Formula	Case	Functional	Remark	ν̃_harm [cm-1]
hydroxylated α-cristobalite SiO2(101) (single silanols, 4.9 OH/nm²)	gain peak (mostly the antisymmetric deformation of CH3 bonded to C) in the infrared difference spectrum (after less before, reacting groups only, field normal to the surface, 20 cm-1 line width) of the step O-H* + Hf(OiPr)4 → O-Hf(OiPr)3* + iPrOH, computational cell 1.6 nm² in area	r2SCAN+rVV10	such values missed their lab check in r2SCAN+rVV10; the product may have lower forms	1488